compound, space group, system, method, remark, result
amorphous Al₂O₃ with 7.2×10¹⁴ OH/cm², -, "reaction Mo(CO)6 → Mo(CO)5* + CO at a full inhibitor layer of hexanethiol (bound by HexSH + OH* → C6H13S* + H2O; 4.5 per nm²), less one molecule per cell,, 1.11 nm² supercell", r2SCAN+rVV10, "not checked against measurements; from a constrained structure, not a true saddle; one patch of a glass that a learned potential made; the slab has a lower form", saddle-point energy relative to the isolated reactants 2.01 eV; reaction barrier from the adsorbed state 2.56 eV
hafnium diboride (HfB₂), "P6/mmm, #191", "Cu diffusion via vacancies, on the Hf sublattice, in a pair with one Hf vacancy", RPBE on r2SCAN geometries, not checked against measurements; may not be converged with the cell's size, solute–vacancy binding enthalpy at 0 K (positive when the pair is bound) -0.12 eV
monoclinic (P21/c) ZrO2 with Ga on 6.25% of the cation sites and compensating vacancies on 1.56% of the O sites, -, "clamped to the polar phase's (111) plane at +3% biaxial strain, in its own lowest orientation, one quasi-random Zr30Ga2O63 cell", r2SCAN+rVV10, not checked against measurements, "mean static k value at fixed strain 22.5; clamped out-of-plane static dielectric constant, long axis tilted ~55° and 2-fold axis ~55° from the film normal, the normal lying within the obtuse angle 22.0; mean optical dielectric constant 4.94; smallest eigenvalue of the static ε_r tensor at zero strain change 19.5; intermediate principal static dielectric constant at constant strain 22.0; maximum principal value of the clamped static dielectric tensor (constant strain) 26.0"
monoclinic β-Ga₂O₃ (C2/m) with 8.33% of the Ga atoms replaced by Nb (3.2×10²¹ cm⁻³), -, "periodic supercell, dopant charge state q = 0, site next to 6 O, undoped r2SCAN cell parameters, site point group m, SOC not included", TASK on r2SCAN geometries, "not checked against measurements; dopant states pin the Fermi level, so the carrier count is an estimate", "ratio of doped to pristine conduction band velocity where E_F would lie with one electron per dopant, corrected for the array's zone folding 0.95; unfolded conduction-band spectral weight at the Fermi level expected for one electron per dopant 90 %; fraction of conduction-band weight on niobium at the level one electron per dopant would fill to 3.1 %; projected weight of the undoped conduction band on the atom to be replaced, at the level one electron per dopant would reach 4.1 %"
reaction Mo(CH2CHCH2)Cp(CO)2* → Mo(cyclo[CCHCHCHCH])(CH2CHCH2)(CO)2* + H* on Mo(110) precovered with 1.7 CH2CHCH2 per nm², -, surface cell area 1.75 nm², harmonic transition-state theory on r2SCAN+rVV10//rev-vdW-DF2, "the same calculation in rev-vdW-DF2 missed its lab check on clean surfaces' barriers; an adsorbed state may be short-lived; may be too fast, as any rise to the separated fragments isn't counted", "200 °C forward rate constant, log10(k/s⁻¹) 1.5; 300 °C forward rate constant, log10(k/s⁻¹) 3.4; 400 °C forward rate constant, log10(k/s⁻¹) 4.8"
gaseous SnClI, -, name: chloroiodotin, r2SCAN-D4//ωB97X-D3(BJ), not checked against measurements, vertical ionization energy 9.23 eV; adiabatic ionisation potential (AIP) 9.12 eV; adiabatic electron affinity E_ea 1.82 eV
gaseous methoxo(methyl)bis(methylcyclopentadienyl)zirconium (Zr(MeCp)2Me(OMe)), -, "C atom (bonded to 3 H and Zr), single molecule in vacuum", r2SCAN on r2SCAN+rVV10 geometries, -, "net Bader charge of the carbon atom in the ground state -0.42 e; final-state Bader charge of C, including the core-hole charge -1.23 e"
bare tungsten(110), -, "reaction Mo(PhEt)2 → C16H19Mo* + H* (by C-H scission; Mo(PhEt)2 = bis(ethylbenzene)molybdenum) at a full inhibitor layer of butylphosphonic acid (bound by BuPO3H2 → PC4H10O3* + ½ H2; 5.4 per nm²), 1.48 nm² supercell", r2SCAN+rVV10, "not checked against measurements; from a constrained structure, not a true saddle", "saddle-point energy relative to the isolated reactants 6.55 eV; reaction barrier from the adsorbed state 7.20 eV; inhibitor-induced shift in transition-state energy (inhibited minus uninhibited surface, each at its best site) 10.46 eV"
electron-induced loss of a singly charged hydrogen cation from gas-phase PH₂(NCO) leaving neutral PH(NCO) and 2 free electrons, -, -, r2SCAN-D4//ωB97X-D3(BJ), not checked against measurements, thermodynamic threshold (T = 0 K) 16.68 eV
TiP-type hafnium phosphide, "P6₃/mmc, #194", r2SCAN lattice parameters and atomic positions, HSE06 + Boltzmann transport with a constant mean free path, the same calculation in r2SCAN missed its lab check, Hall carrier concentration n_H at 295 K (from the magnitude of the mean R_H) 0.511 ×10²² cm⁻³; Hall-effect mobility at 295 K per nm of carrier mean free path 4.63 cm2/V·s
gas-phase dissociative ionization e⁻ + MoO2(Me-amd)2 → MoO(Me-amd)2 + O⁺ + 2 e⁻, -, "Me-amd: N,N'-dimethylacetamidinato", r2SCAN-D4//ωB97X-D3(BJ), not checked against measurements, thermodynamic threshold (T = 0 K) 19.22 eV
reaction ZrCl(OH)₃⁺(g) → ZrCl(OH)₂⁺(g) + OH(g), -, -, ωB97M-V//ωB97X-D3(BJ), not checked against measurements; a structure keeps a stray imaginary mode, dissociation energy at 0 K 1.80 eV